First-principles data

| compound | space group | method | result |
|---|---|---|---|
| tetragonal Ga₂LaNi₂ | I4/mmm | PBEsol+DMFT | long-time d-shell moment in the paramagnet (maximum over sites) 0.102 μ_B; maximum equal-time d-shell moment 1.012 μ_B; ratio of the quasiparticle effective mass to the band mass 1.196 |
| cubic CoFePbTa | F4̄3m | PBEsol+DMFT | long-time d-shell moment in the paramagnet (maximum over sites) 1.346 μ_B; maximum equal-time d-shell moment 2.005 μ_B |